Compound  Space group  System  Theory  Result
TbRhSi$_3$  I4mm  +1.5% biaxial strain in the (001) plane, other dimensions held  DFT (PBE)  mean NN distance 2.513 Å; shortest Si nearest-neighbour distance 2.353 Å; maximum distance from Si to its first-shell neighbors 2.586 Å
CsNaCl2  R-3m  +3% biaxial strain in the (0001) plane, other dimensions held  DFT (PBE)  mean NN distance 3.158 Å; shortest Cl nearest-neighbour distance 3.050 Å; maximum distance from Cl to its first-shell neighbors 3.050 Å
In$_2$GaAl$_3$P$_6$  P3m1  on the lattice of In2GaAl3As6  DFT (PBE)  mean NN distance 2.507 Å; P-site bond length averaged over the 4 nearest neighbours 2.549 Å
Ga$_6$SbAs$_5$  P3m1  +4.5% biaxial strain in the (11-20) plane, other dimensions held  DFT (PBEsol)  mean NN distance 2.545 Å; shortest Sb nearest-neighbour distance 2.628 Å; maximum distance from Sb to its first-shell neighbors 2.773 Å